DFT results

ferroelectric orthorhombic HfO₂, nearest-neighbor V_O–Sc_Hf pair, ground-state configuration in each charge state; HSE06 (remark: the supercell may bias an open shell's anisotropy; not checked against measurements); lowest eigenvalue of the elastic dipole tensor in charge state 0 (positive for lattice expansion) -3.8 eV; middle principal value of the elastic dipole tensor Pij at q = 0 (positive = expands the crystal) -0.7 eV; largest eigenvalue of the defect force-dipole tensor at charge 0 (positive when the defect expands the lattice) 1.5 eV
monoclinic ZrO2 (P21/c), Cl on O's site next to Ta on Zr's site, in its lowest form at each charge; DD-r²SCAN (remark: not checked against measurements); minimum eigenvalue of the elastic dipole tensor P(q = -2), electron chemical potential at the VBM (positive for a defect that expands the host) 0.9 eV; elastic dipole tensor, middle principal component, q = -2, EF at VBM, positive if the defect expands the lattice 13.4 eV; elastic dipole tensor, max. principal value (q = -2, EF at VBM, > 0 for expansion) 28.8 eV
beta-Ga₂O₃, nearest-neighbor F_O–Be_Ga pair, ground-state configuration in each charge state; r2SCAN (remark: the supercell may bias an open shell's anisotropy; not checked against measurements); minimum eigenvalue of the elastic dipole tensor P(q = +1), electron chemical potential at the VBM (positive for a defect that expands the host) -9.3 eV; elastic dipole tensor, middle principal component, q = +1, EF at VBM, positive if the defect expands the lattice -6.4 eV; elastic dipole tensor, max. principal value (q = +1, EF at VBM, > 0 for expansion) -4.2 eV
4H-SiC, nearest-neighbor Nᵢ–S_C pair, ground-state configuration in each charge state; DD-r²SCAN (remark: not checked against measurements); minimum eigenvalue of the elastic dipole tensor P(q = +1), electron chemical potential at the VBM (positive for a defect that expands the host) 9.8 eV; elastic dipole tensor, middle principal component, q = +1, EF at VBM, positive if the defect expands the lattice 23.4 eV; elastic dipole tensor, max. principal value (q = +1, EF at VBM, > 0 for expansion) 51.6 eV
zinc-blende GaP, nearest-neighbor Zn_Ga–Cd_Ga pair, ground-state configuration in each charge state; HSE06 (remark: not checked against measurements); minimum eigenvalue of the elastic dipole tensor P(q = -1), electron chemical potential at the VBM (positive for a defect that expands the host) 0.0 eV; elastic dipole tensor, middle principal component, q = -1, EF at VBM, positive if the defect expands the lattice 6.8 eV; elastic dipole tensor, max. principal value (q = -1, EF at VBM, > 0 for expansion) 7.4 eV
wurtzite BeO (P63mc), Li on Be's site next to a vacancy of Be, in the lowest form on its migration path; PBEsol (remark: the pair may not be bound; a rival form or path lies close; not checked against measurements); minimum eigenvalue of the elastic dipole tensor P(q = -3), electron chemical potential at the VBM (positive for a defect that expands the host) 0.8 eV; elastic dipole tensor, middle principal component, q = -3, EF at VBM, positive if the defect expands the lattice 22.7 eV; elastic dipole tensor, max. principal value (q = -3, EF at VBM, > 0 for expansion) 23.5 eV
wurtzite AlN (P63mc), Ca on Al's site next to O on N's site, in its lowest form at each charge; HSE06 (remark: not checked against measurements); minimum eigenvalue of the elastic dipole tensor P(q = +1), electron chemical potential at the VBM (positive for a defect that expands the host) 10.4 eV; elastic dipole tensor, middle principal component, q = +1, EF at VBM, positive if the defect expands the lattice 13.7 eV; elastic dipole tensor, max. principal value (q = +1, EF at VBM, > 0 for expansion) 16.8 eV
β-Si₃N₄, nearest-neighbor Si_N–Si_N pair, ground-state configuration in each charge state; r2SCAN (remark: not checked against measurements); lowest eigenvalue of the elastic dipole tensor in charge state 0 (positive for lattice expansion) 23.6 eV; middle principal value of the elastic dipole tensor Pij at q = 0 (positive = expands the crystal) 63.6 eV; largest eigenvalue of the defect force-dipole tensor at charge 0 (positive when the defect expands the lattice) 63.6 eV
ZrHfO₄ (Pc, #7), nearest-neighbor V_O–Y_Zr pair, atomically ordered alloy, global-minimum geometry for each charge state q; HSE06 (remark: the supercell may bias an open shell's anisotropy; not checked against measurements); minimum eigenvalue of the elastic dipole tensor P(q = +2), electron chemical potential at the VBM (positive for a defect that expands the host) 2.9 eV; elastic dipole tensor, middle principal component, q = +2, EF at VBM, positive if the defect expands the lattice 7.4 eV; elastic dipole tensor, max. principal value (q = +2, EF at VBM, > 0 for expansion) 12.7 eV
α-quartz SiO2 (P3221), Mg on Si's site next to N on O's site, in its lowest form at each charge; r2SCAN (remark: the supercell may bias an open shell's anisotropy; not checked against measurements); minimum eigenvalue of the elastic dipole tensor P(q = +2), electron chemical potential at the VBM (positive for a defect that expands the host) -3.6 eV; elastic dipole tensor, middle principal component, q = +2, EF at VBM, positive if the defect expands the lattice -0.1 eV; elastic dipole tensor, max. principal value (q = +2, EF at VBM, > 0 for expansion) 7.6 eV